| Compound | Case | Theory | Remark | Dopant-induced mean bond-vector change of cation layer 1 (layers counted from the polarization's positive face) [Å] | Dopant-induced mean bond-vector change of cation layer 2 (layers counted from the polarization's positive face) [Å] | Dopant-induced mean bond-vector change of cation layer 3 (layers counted from the polarization's positive face) [Å] | Dopant-induced mean bond-vector change of cation layer 4 (layers counted from the polarization's positive face) [Å] | Dopant-induced mean bond-vector change of cation layer 5 (layers counted from the polarization's positive face) [Å] | Dopant-induced mean bond-vector change of cation layer 6 (layers counted from the polarization's positive face) [Å] |
|---|---|---|---|---|---|---|---|---|---|
| free-standing (001) slab of polar orthorhombic (Pca21) Hf₀.₅Zr₀.₅O₂ with 6 cation layers | polar axis ∥ c, Hf–Zr alternating planes, 1×2 cell, 2(OH⁻ on +P face + H⁺ on −P face), 2 Gd on Hf and 1 V_O per 53 Å² cell, dopants at the −P surface, in its outermost cation layer | r2SCAN+rVV10 | not checked against measurements | 0.00 | 0.01 | 0.02 | 0.07 | 0.32 | 0.52 |
| free-standing (111) slab of polar orthorhombic (Pca21) HfO₂ with 6 cation layers | [001] polar axis, 1×2 in-plane cell, 2 × (OH⁻ added to the positive side, H⁺ to the negative side), 2 × Hf→Y substitution and 1 × O vacancy in each 90 Å² cell, dopants at mid-thickness | r2SCAN+rVV10 | not checked against measurements | 0.18 | 0.18 | 0.25 | 0.08 | 0.02 | 0.01 |